DFT results

Task: estimate the DFT (r2SCAN) result for SrAu4Sn in C2/m.
Answer: theoretical electronic band gap 0.00 eV

Task: estimate the hybrid DFT (HSE06) result for SrCaZnGe in F-43m.
Answer: theoretical electronic band gap 0.10 eV

Q: What does r2SCAN+rVV10 give for NaTlBeCl4 in P21/m?
A: The electron effective mass mn* (density of states) is 0.91 m0, the 300 K effective density of conduction-band states NC is 2.2e+19 cm⁻³, the gap to the next-higher conduction band is 0.59 eV, the hole effective mass is 1.1 m0, the density-of-states mass md* for holes is 1.9 m0 and the effective density of states in the valence band at 300 K is 6.3e+19 cm⁻³.

Task: estimate the hybrid DFT (HSE06) result for Ca3Cd(CO3)4 in R32.
Answer: theoretical electronic band gap 5.27 eV